Simulation summary

CH3CHOH adsorbed on Ru(0001) precovered with 1.3 dmbd per nm², 1.59 nm² cell, dmbd: 2,3-dimethylbutadiene; rev-vdW-DF2; smallest bond length between C of the adsorbate and Ru of the surface 2.13 angstrom; smallest bond length between H of the adsorbate and Ru of the surface 1.97 angstrom; smallest bond length between O of the adsorbate and Ru of the surface 2.26 angstrom; maximum C–H bond distance in the adsorbate 1.16 angstrom; intra-adsorbate C–C bond length 1.52 angstrom; d(C–O) in the adsorbate 1.49 angstrom
RuCp2 adsorbed on Al/Ru-terminated RuAl(110); rev-vdW-DF2; smallest bond length between C of the adsorbate and Ru of the surface 2.41 angstrom; maximum Ru–C bond distance in the adsorbate 2.21 angstrom; longest C-C bond length in the adsorbate 1.46 angstrom